DFT results

| Crystal | Case | Functional | Remark | Result |
|---|---|---|---|---|
| amorphous HfO2 on an amorphous In2O3 substrate | O atom (bonded to 4 In at 2.10 to 2.17 Å; 3.0 Å from the defect's centre; 2.4 Å into the amorphous In2O3 from the interface) at an O vacancy with added N (charge -1; at the interface) in a stack | r²SCAN ΔSCF on HSE06 geometries | atoms' shifts narrowly missed their lab check; one small model of the interface | core-level shift (CLS) of O 1s from its mean binding energy inside the pristine (defect-free) amorphous In2O3 -0.73 eV |
| a-In-Ga-O (cation ratio In:Ga = 2:1) | 13 O atoms (those within 4 Å of the defect) at interstitial H (charge -1; as H on metal; nearest metals In at 1.8 Å, In at 2.0 Å, In at 2.1 Å, Ga at 3.2 Å and In at 3.5 Å) | r²SCAN | not checked against measurements; a learned potential made the glass; usually not the lowest form at this charge; without the cell's charged background, about 0.2 eV higher per unit of positive charge | site-averaged initial-state O 1s CLBE shift relative to the same sites without the defect 0.01 eV |